First-principles data

crystal & symmetry & case & method & remark & result \\
\hline
4H-SiC & P63mc & C on Si's site next to Si on C's site, 4H polytype, charge +1, spin 1/2, on the hexagonal site of C and the quasi-cubic site of Si, about Cs symmetry, nucleus: Si with 4 C at 1.88 to 1.90 Å, 4.84 Å from the atom with the most spin, mean of 2 alike & PBEsol on HSE06 geometries & - & spin density integrated over the atom's Voronoi cell 0.017 electrons \\
HfO$_{4}$Zr & Pc & defect pair of an Y atom occupying a Zr lattice site and an Y atom occupying a Zr lattice site ($\mathrm{Y_{Zr}}$–$\mathrm{Y_{Zr}}$), polar orthorhombic phase, Hf and Zr in alternate (001) planes, charge -1, spin 1/2, about C1 symmetry, nucleus: Hf with 7 O at 2.05 to 2.21 Å, 2.17 Å from the atom with the most spin & r²SCAN on HSE06 geometries & this charge is never the stable one & spin density integrated over the atom's Voronoi cell -0.014 electrons \\
wurtzite AlN & - & Os atom occupying an Al lattice site ($\mathrm{Os_{Al}}$), charge -2, spin 3/2, about C3v symmetry, nucleus: Os with 4 N at 2.10 to 2.21 Å, part of the defect and with the most spin & hybrid DFT (HSE06) & - & spin density integrated over the atom's Voronoi cell 1.983 electrons; s-projected spin magnetization within the atom's PAW sphere 0.158 electrons; N$_{p}$↑ − N$_{p}$↓ in the atom's PAW sphere 0.042 electrons; integrated d spin density inside the atomic PAW sphere 1.572 electrons; atomic f spin population ρ$_{f}$ (PAW sphere) -0.001 electrons \\
monoclinic HfO$_{2}$ & - & defect pair of a Si atom occupying a Hf lattice site and a W atom occupying a Hf lattice site ($\mathrm{Si_{Hf}}$–$\mathrm{W_{Hf}}$), charge -2, spin 1, about C1 symmetry, nucleus: Hf with 7 O at 2.07 to 2.22 Å, 3.16 Å from the atom with the most spin & DD-PBE0 on HSE06 geometries & may be spin-contaminated & spin density integrated over the atom's Voronoi cell 0.002 electrons \\